Formula  Case  Theory  Remark  Core-level O 1s binding energy (from the vacuum level of the adsorbate-free surface, calibrated to one measured line) [eV]  Core-level O 1s binding-energy shift (relative to the substrate's own line) [eV]
dehydrated amorphous SiO₂ with strained, exposed Si sites and 1.4 free OH/nm²  surface O atom (bonded to Si, and to C of the adsorbate; 0.1 Å above the adsorbate-free surface's top heavy atom) beside reacted CO2 (inserted into a surface Si-O bond), coverage 0.69 per nm²  HSE06 ΔSCF on r2SCAN+rVV10 geometries  its lab check passed, but had no case like this; one small patch, and a learned potential made the glass; the surface is metastable, as it has a lower form; other products may be lower  539.00  0.84